compound & space group & system & functional & remark & result \\
\hline
BiAs2S4 & P1 & Ge substituting for Bi (site 1 of 2), 1 in 4 & r²SCAN+rVV10 & - & cell spin magnetic moment 1 μ_B; maximum site-projected spin moment 0.177 μ_B \\
TiSn4S5Se5 & Cm & sheet, 1 layer & r²SCAN+rVV10 & - & cleavage energy E$_{cl}$ 0.27 J m-2 \\
CeSb (cerium monoantimonide) & Fm$\bar{3}$m & (110)-oriented surface, film 11.1 angstroms in thickness & HISS & doubtful: it includes the strain energy of another functional's geometry & specific surface energy 1.08 J m-2 \\
CsRbNbCl4Br2 & I-4m2 & - & LDA+SOC & - & DOS within ~0.4 eV of E$_{F}$ 0.777 states/eV per atom \\
(010)-oriented Cu$_{2}$Ni$_{3}$Sn$_{2}$ surface & Cm & film 3.9 angstroms in thickness & r2SCAN & - & E$_{vac}$ − E$_{F}$ 4.51 eV \\
Au5Ag4Zn & P4/mmm & - & HSE06 & - & computed E$_{g}$ 0.00 eV \\
C$_{2}$PtTi$_{3}$ & P6$_{3}$/mmc & neutral vacant Ti site (3-fold site), 48-atom supercell, elemental reference states & HSE06 & doubtful: it includes the strain energy of another functional's geometry & formation energy E$_{f}$ 5.36 eV \\
Sc4ZrO & P-1 & neutral Zr interstitial, 36-atom cell & PBEsol & - & DOS within ~0.4 eV of E$_{F}$ 1.069 states/eV per atom \\